DFT results

| formula | symmetry | method | mixing enthalpy with respect to P4̄m2 Si₃Ge and P4̄m2 GeC₃ [meV atom⁻¹] |
|---|---|---|---|
| C₃Ge₂Si₃ | Fmm2, no. 42 | SCAN | -163.0 |